{"compound": "CuAu-ordered GaInSb2", "method": "G₀W₀@HSE06 with spin-orbit coupling", "E_inv (G0W0, negative for inverted bands) [eV]": 0.30, "energy margin of the class assignment at the G0W0 level [eV]": 0.30, "lasting inversion energy from one-shot GW [eV]": 0.30}
{"compound": "tetragonal AlCo4GaU4", "space_group": "No. 83", "method": "DFT (r2SCAN)", "bulk modulus B [GPa]": 111}